First-principles data

r²SCAN gives MnNb8 [I4/mmm] a volume per atom of 17.5 Å3/atom.
r²SCAN predicts that VPbF6 [P-1] has a volume per atom of 15.0 Å3/atom.
r²SCAN gives Ta3Ni4 [I4/mmm] a volume per atom of 13.7 Å3/atom.
HSE predicts that Mn8MgSi10O30 [P1] has a volume per atom of 11.6 Å3/atom.
r²SCAN gives W3Mn3C [Fd-3m] a volume per atom of 12.8 Å3/atom.
r²SCAN gives La2Ge2Si [C2/m] a volume per atom of 24.7 Å3/atom.
r²SCAN+U predicts that TlBa2Cr2F11 [I4/mmm] has a volume per atom of 16.7 Å3/atom.
HSE predicts that Mn2SbO6As [Pnma] has a volume per atom of 14.0 Å3/atom.
r²SCAN+rVV10 predicts that KMgBr3 [P63/mmc] has a volume per atom of 29.7 Å3/atom.
r²SCAN gives BaSr2P2O8 [R-3m] a volume per atom of 13.3 Å3/atom.
r²SCAN+rVV10 gives Hg4TeS3 [Pmn2_1] a volume per atom of 27.7 Å3/atom.
r²SCAN gives CaSc2O [P63/mmc] (no spin) a volume per atom of 20.1 Å3/atom.
r²SCAN gives RuCo3Lu2 [P6_3/mmc] a volume per atom of 15.3 Å3/atom.
r²SCAN predicts that ZnPt6Fe [P4/mmm] has a volume per atom of 14.7 Å3/atom.
r²SCAN gives CdSc2N [P6_3/mmc] a volume per atom of 17.0 Å3/atom.
r²SCAN predicts that YNiAl5 [P4/mmm] has a volume per atom of 17.2 Å3/atom.